DFT results

Within HSE06 on r2SCAN+rVV10 geometries, polar orthorhombic (Pca21) HfO2 with Ti on 12.5% of the cation sites (stress-free, one quasi-random Hf28Ti4O64 cell, uniform polarization reversal with oxygen crossing the cation planes, through Pbcm) (remark: not checked against measurements) is found to have an energy barrier for polarization reversal of 160.7 meV per formula unit. gaseous ZnH(OH) (name: hydrido(hydroxo)zinc) was studied in CCSD(T)//ωB97X-D3(BJ) (remark: not checked against measurements; the ion is at best metastable), where its EA_adiab equals -0.18 eV and its negative-ion vertical detachment energy equals 0.53 eV. Within TASK on r2SCAN geometries, germanium (space group Fd-3m) with a substitutional thallium concentration of 1.4×10²¹ atoms/cm³ (3.12 at.%) (periodic dopants in charge state q = 0, undoped lattice parameters from r2SCAN, w/o SOC, CB edge taken as Ec(L)) (remark: not checked against measurements) is found to have a height of the valence-band maximum (VBM) above the Fermi energy of 0.502 eV and an EC − EF of 1.096 eV. An In atom (bonded to 6 O at 2.07 to 2.31 Å) in amorphous phase of InGaZnO4 (3 K/ps quench) (pristine structure from quench run 2) was studied in r²SCAN (remark: such values missed their lab check, which had only other elements; a learned potential made the glass), where its QCC C_Q for In-115 equals -232 MHz and its quadrupolar asymmetry parameter ηQ equals 0.61.